Computed values

Neutral antisite Zr on the Co sublattice in Zr₂Co₆B (Fm-3m) (36-atom cell) was studied in PBEsol+DMFT, where its largest paramagnetic-state d-shell local moment at long times equals 0.279 μ_B and its instantaneous d-shell moment (maximum over sites) equals 1.438 μ_B. CsFe2S3 (C2/m) was studied in PBEsol+DMFT, where its largest paramagnetic-state d-shell local moment at long times equals 1.025 μ_B and its instantaneous d-shell moment (maximum over sites) equals 2.131 μ_B. Mo₄CrW₃Mn₄Al₄ (P-43m) was studied in PBEsol+DMFT (remark: not the ground state), where its largest paramagnetic-state d-shell local moment at long times equals 2.264 μ_B and its instantaneous d-shell moment (maximum over sites) equals 2.840 μ_B. cubic Ti₂C was studied in PBEsol+DMFT, where its largest paramagnetic-state d-shell local moment at long times equals 0.043 μ_B and its instantaneous d-shell moment (maximum over sites) equals 1.566 μ_B.